Pt5Zn4Ga [P4/mmm], (101) surface, 8.4 Å film by HSE06 hybrid DFT (remark: doubtful: the cells may differ in a second way, such as a distortion that only some of them made, so their differences needn't come from the stated change) → vacuum work function 4.86 eV
AgAuSn [F-43m] by SevenNet-l3i5 (machine-learned potential) → Hill-averaged shear modulus GH 1.85 GPa, Young's modulus (Voigt–Reuss–Hill average) 5.49 GPa, C11 66.74 GPa, C12 65.17 GPa, C44 3.23 GPa, Poisson's ratio νH in the Hill approximation 0.486
orthorhombic Al2GaPAs2 [Imm2], (010) face, 5.9 Å film by r2SCAN meta-GGA → surface energy γ 0.95 J m-2
monoclinic TaWS3Se [Cm], freestanding sheet, 2 layers by r2SCAN+D3(BJ) (remark: doubtful) → vacuum work function 5.99 eV
Ni3Zn2B [C2/m] by HSE06 hybrid DFT → DOS near EF (about ±0.4 eV) 0.287 states/eV per atom
tetragonal strontium magnesium palladium silicide SrMgPdSi2 [I-4m2], (100) face, 8.5 Å film by r2SCAN+rVV10 → vacuum work function 3.60 eV
trigonal W2Al intermetallic [P-3m1], (11-20) face, 13.3 Å film by DFT (PBEsol) → vacuum work function 4.94 eV
orthorhombic Ag2GeS2Se [Cmc2_1] by DFT (PBEsol) (remark: doubtful) → hole eff. mass (directional harmonic avg.) 0.723 m_e
orthorhombic tungsten aluminum oxide WAlO4 [Cmmm], (010) face, 13.3 Å film by DFT-LDA (remark: doubtful: it includes the strain energy of another functional's geometry) → surface energy γ 1.23 J m-2
monoclinic sodium indium antimonide Na3InSb2 [P2_1/c], Ge-for-Sb substitution (site 3 of 4), 1 in 16 by HSE06 hybrid DFT → computed ε(lowest unoccupied) − ε(highest occupied) 0.184 eV
triclinic yttrium silver aluminum germanide Y3Ag3Al7Ge [P1], far pair by r2SCAN meta-GGA → DOS near EF (about ±0.4 eV) 0.367 states/eV per atom
tetragonal WPd2Ag intermetallic [P4/mmm], (110) face, 5.9 Å film by HSE06 hybrid DFT → computed energy band gap 0.00 eV